DFT results

[DFT-r2SCAN] lutetium-doped wurtzite AlN (8.33% of cation sites), (0001) epitaxial film, +3% biaxial strain, alloy modeled by one Al44Lu4N48 SQS, polarization reversal of 48 formula units along the lowest path found without constraints (remark: not checked against measurements): transition-state energy for polarization switching, relative to the initial polar state = 63.9 meV per formula unit
[DFT-PBEsol] Pca2₁ HfO2 with Y on 6.25% and Nb on 6.25% of the cation sites, zero pressure, single Hf28Y2Nb2O64 SQS realization, lowest switching path found with all atoms free to move independently, 32 f.u. (remark: not checked against measurements): transition-state energy for polarization switching, relative to the initial polar state = 55.6 meV per formula unit
[r2SCAN+rVV10] wurtzite Al0.67Sc0.33N with Be on 12.5% of the cation sites and compensating vacancies on 4.17% of the N sites, zero pressure, single Al26Sc16Be6N46 SQS realization, lowest switching path found with all atoms free to move independently, 48 f.u. (remark: not checked against measurements): transition-state energy for polarization switching, relative to the initial polar state = 43.9 meV per formula unit
[DFT (LDA)] boron-doped wurtzite AlN (8.33% of cation sites), (0001) epitaxial film, +1% biaxial strain, alloy modeled by one Al44B4N48 SQS, polarization reversal of 48 formula units along the lowest path found without constraints (remark: not checked against measurements): transition-state energy for polarization switching, relative to the initial polar state = 83.6 meV per formula unit